crystal  symmetry  theory  result
BaCu$_4$Se$_3$  #63  r²SCAN  ΔE$_{hull}$ 9 meV atom⁻¹; cohesive energy E$_c$ 3.86 eV per atom; volumetric mass density 6.52 g/cm^3
La2Ni2Si  Immm  r²SCAN  stiffness matrix element C$_{11}$ 143 GPa; stiffness matrix element C$_{12}$ 53.0 GPa; stiffness matrix element C$_{13}$ 81.6 GPa; stiffness matrix element C$_{22}$ 116 GPa; stiffness matrix element C$_{23}$ 44.4 GPa; stiffness matrix element C$_{33}$ 74.9 GPa